DFT results

Ba$_{24}$In$_{15}$SbP$_{32}$ [P1, triclinic] / r2SCAN meta-GGA / magnetization M 0.00 Bohr magnetons per atom
TaW2 [I4/mmm] / DFT (PBEsol) / magnetization M 0.00 Bohr magnetons per atom
SbClF$_2$ [Ama2, orthorhombic] / r2SCAN meta-GGA / magnetization M 0.00 Bohr magnetons per atom
Mg$_2$Hf$_2$C [P-3m1, trigonal] / r2SCAN meta-GGA / magnetization M 0.00 Bohr magnetons per atom
LiCa$_2$Mg$_2$AlN$_4$ [P2$_1$/c, monoclinic] / r2SCAN meta-GGA / magnetization M 0.00 Bohr magnetons per atom
AgBiCu15Ga8Al7Te32 [P-4] / HSEsol / magnetization M 0.00 Bohr magnetons per atom
InGa2Se3 [P-31m] / vdW-DF3-opt2 / magnetization M 0.00 Bohr magnetons per atom
Ti$_2$GeO$_6$ [C2/m, monoclinic] / r2SCAN+U / magnetization M 0.00 Bohr magnetons per atom
CaMg$_{15}$O$_{16}$ [Pmmm, orthorhombic] / HSE06 hybrid DFT / magnetization M 0.00 Bohr magnetons per atom
CsSn$_7$Se$_{14}$ [P-3, trigonal] / r2SCAN+rVV10 / magnetization M 0.00 Bohr magnetons per atom
TlAlTeO$_6$ [P321, trigonal] / r2SCAN meta-GGA / magnetization M 0.00 Bohr magnetons per atom
TiTaSb$_3$S$_4$ [P1, triclinic] / r2SCAN+D4 (remark: the magnetic order is undecided) / magnetization M 0.06 Bohr magnetons per atom